Simulation summary

1. gas-phase ligand exchange Al(CH3CH(CH3)O)(CH3)2 + SiH2Cl2 → Al(CH3CH(CH3)O)(CH3)Cl + SiH2ClCH3: transition-state theory with Eckart tunneling on ωB97M-V//ωB97X-D3(BJ) (remark: not checked against measurements) log₁₀[k_∞(100 °C)/(cm³ molec⁻¹ s⁻¹)] -26.2, log₁₀[k_∞(200 °C)/(cm³ molec⁻¹ s⁻¹)] -24.1, log₁₀[k_∞(300 °C)/(cm³ molec⁻¹ s⁻¹)] -22.7, log₁₀[k_∞(400 °C)/(cm³ molec⁻¹ s⁻¹)] -21.7
2. the gas-phase ligand exchange Pt(MeCp)(CH3)3 + AlCl3 → Pt(CH3)3Cl + Al(MeCp)Cl2: transition-state theory with Eckart tunneling on ωB97M-V//ωB97X-D3(BJ) (remark: not checked against measurements; in ωB97M-V at 300 °C it's limited by the products' separation, so only an upper bound; overstated, as the saddle lies below the reactants) log₁₀[k_∞(100 °C)/(cm³ molec⁻¹ s⁻¹)] -22.2, log₁₀[k_∞(200 °C)/(cm³ molec⁻¹ s⁻¹)] -19.3, log₁₀[k_∞(300 °C)/(cm³ molec⁻¹ s⁻¹)] -17.4, log₁₀[k_∞(400 °C)/(cm³ molec⁻¹ s⁻¹)] -16.0
3. gas-phase reaction HfCpCl3 + Si(OCH3)(OSiH3)3 → Hf(OSi(OSiH3)3)CpCl2 + CH3Cl, second reactant: a molecular model of a methoxy group; surface modeled: silica: transition-state theory with Eckart tunneling on ωB97M-V//ωB97X-D3(BJ) (remark: not checked against measurements) log₁₀[k_∞(100 °C)/(cm³ molec⁻¹ s⁻¹)] -43.1, log₁₀[k_∞(200 °C)/(cm³ molec⁻¹ s⁻¹)] -37.8, log₁₀[k_∞(300 °C)/(cm³ molec⁻¹ s⁻¹)] -34.2, log₁₀[k_∞(400 °C)/(cm³ molec⁻¹ s⁻¹)] -31.7
4. gas-phase NH3 activation by Ru(CH2CHCHCH2)(CO)2 through oxidative addition to yield RuH(CH2CHCHCH2)(NH2)(CO)2: transition-state theory with Eckart tunneling on r2SCAN-D4//ωB97X-D3(BJ) (remark: the same calculation in ωB97M-V missed its lab check on rates; part of the path wasn't followed, so the barrier may be higher; may be far slower at low pressure) log₁₀[k_∞(100 °C)/(cm³ molec⁻¹ s⁻¹)] -26.1, log₁₀[k_∞(200 °C)/(cm³ molec⁻¹ s⁻¹)] -23.5, log₁₀[k_∞(300 °C)/(cm³ molec⁻¹ s⁻¹)] -21.8, log₁₀[k_∞(400 °C)/(cm³ molec⁻¹ s⁻¹)] -20.5
5. gas-phase silylation Rh(C2H4)2(acac) + SiH4 → Rh(C2H4)2(SiH3) + Hacac, Hacac: acetylacetone (enol), acac: acetylacetonate: transition-state theory with Eckart tunneling on r2SCAN-D4//ωB97X-D3(BJ) (remark: not checked against measurements) log₁₀[k_∞(100 °C)/(cm³ molec⁻¹ s⁻¹)] -24.9, log₁₀[k_∞(200 °C)/(cm³ molec⁻¹ s⁻¹)] -22.2, log₁₀[k_∞(300 °C)/(cm³ molec⁻¹ s⁻¹)] -20.3, log₁₀[k_∞(400 °C)/(cm³ molec⁻¹ s⁻¹)] -19.0
6. the gas-phase reaction MoOCl4 + SiCl(OSiH3)3 → Mo(OSi(OSiH3)3)Cl5, second reactant: a molecular model of a chloride; surface modeled: silica: transition-state theory with Eckart tunneling on ωB97M-V//ωB97X-D3(BJ) (remark: not checked against measurements) log₁₀[k_∞(100 °C)/(cm³ molec⁻¹ s⁻¹)] -35.1, log₁₀[k_∞(200 °C)/(cm³ molec⁻¹ s⁻¹)] -31.3, log₁₀[k_∞(300 °C)/(cm³ molec⁻¹ s⁻¹)] -28.8, log₁₀[k_∞(400 °C)/(cm³ molec⁻¹ s⁻¹)] -27.0
7. gas-phase SiH4 activation by RhCl3 through oxidative addition to yield RhH(SiH3)Cl3: transition-state theory with Eckart tunneling on ωB97M-V//ωB97X-D3(BJ) (remark: this method missed its lab check on rates; a ground state's spin is unsure; overstated, as the saddle lies below the reactants; may be far slower at low pressure) log₁₀[k_∞(100 °C)/(cm³ molec⁻¹ s⁻¹)] -9.4, log₁₀[k_∞(200 °C)/(cm³ molec⁻¹ s⁻¹)] -9.7, log₁₀[k_∞(300 °C)/(cm³ molec⁻¹ s⁻¹)] -10.1, log₁₀[k_∞(400 °C)/(cm³ molec⁻¹ s⁻¹)] -10.5
8. gas-phase abstraction Ru(C6H6)(chd) + H → Ru(cyclo[CH2CHCHCHCHCH])(C6H6) + H2, chd: 1,3-cyclohexadiene: transition-state theory with Eckart tunneling on PBE0-D3(BJ)//ωB97X-D3(BJ) (remark: not checked against measurements) log₁₀[k_∞(100 °C)/(cm³ molec⁻¹ s⁻¹)] -11.6, log₁₀[k_∞(200 °C)/(cm³ molec⁻¹ s⁻¹)] -11.5, log₁₀[k_∞(300 °C)/(cm³ molec⁻¹ s⁻¹)] -11.4, log₁₀[k_∞(400 °C)/(cm³ molec⁻¹ s⁻¹)] -11.3
9. gas-phase NH3 activation by MoCl4 through oxidative addition to yield MoH(NH2)Cl4: transition-state theory with Eckart tunneling on PBE0-D3(BJ)//ωB97X-D3(BJ) (remark: the same calculation in ωB97M-V missed its lab check on rates; needs a change of spin, so may be far slower; may be far slower at low pressure) common logarithm of the limiting high-pressure second-order rate constant in cm³/(molecule·s) at 100 °C via the singlet pathway -36.6, common logarithm of the limiting high-pressure second-order rate constant in cm³/(molecule·s) at 200 °C via the singlet pathway -31.8, common logarithm of the limiting high-pressure second-order rate constant in cm³/(molecule·s) at 300 °C via the singlet pathway -28.6, common logarithm of the limiting high-pressure second-order rate constant in cm³/(molecule·s) at 400 °C via the singlet pathway -26.3
10. gas-phase reaction CoCp(CO)2 + Si(OH)(NH2)3 → Co(OSi(NH2)3)(CO)2 + CpH, second reactant: a molecular model of a silanol on nitride; surface modeled: silicon nitride: transition-state theory with Eckart tunneling on PBE0-D3(BJ)//ωB97X-D3(BJ) (remark: not checked against measurements; another of the model's groups binds in the highest saddle, which may lie too low; needs a change of spin, so may be far slower) log10 k (k in cm³ molecule⁻¹ s⁻¹, 100 °C, triplet path, high-pressure limit) -25.3, log10 k (k in cm³ molecule⁻¹ s⁻¹, 200 °C, triplet path, high-pressure limit) -23.1, log10 k (k in cm³ molecule⁻¹ s⁻¹, 300 °C, triplet path, high-pressure limit) -21.7, log10 k (k in cm³ molecule⁻¹ s⁻¹, 400 °C, triplet path, high-pressure limit) -20.6
11. gas-phase reaction MoOCl4 + Si(OCH3)(OSiH3)3 → MoO(OSi(OSiH3)3)Cl3 + CH3Cl, second reactant: a molecular model of a methoxy group; surface modeled: silica: transition-state theory with Eckart tunneling on ωB97M-V//ωB97X-D3(BJ) (remark: not checked against measurements) log₁₀[k_∞(100 °C)/(cm³ molec⁻¹ s⁻¹)] -42.3, log₁₀[k_∞(200 °C)/(cm³ molec⁻¹ s⁻¹)] -36.9, log₁₀[k_∞(300 °C)/(cm³ molec⁻¹ s⁻¹)] -33.2, log₁₀[k_∞(400 °C)/(cm³ molec⁻¹ s⁻¹)] -30.6
12. the gas-phase addition WOF4 + N2H4 → W(NH2NH)(OH)F4: transition-state theory with Eckart tunneling on r2SCAN-D4//ωB97X-D3(BJ) (remark: not checked against measurements; may be far slower at low pressure) log₁₀[k_∞(100 °C)/(cm³ molec⁻¹ s⁻¹)] -17.8, log₁₀[k_∞(200 °C)/(cm³ molec⁻¹ s⁻¹)] -17.3, log₁₀[k_∞(300 °C)/(cm³ molec⁻¹ s⁻¹)] -16.9, log₁₀[k_∞(400 °C)/(cm³ molec⁻¹ s⁻¹)] -16.6